{"formula": "the gas-phase protolysis Pt(CH3)(OH)(CO)2 + H2O → Pt(OH)2(CO)2 + CH4", "xc": "ωB97X-D3(BJ)", "Pt-O distance (new bond in the first product) [Å]": 1.94, "Pt-O Mayer bond order (new bond in the first product)": 0.87, "Hirshfeld charge on the Pt in the first product [e]": 0.40, "H-C distance (new bond in the second product) [Å]": 1.10, "H-C Mayer bond order (new bond in the second product)": 1.00}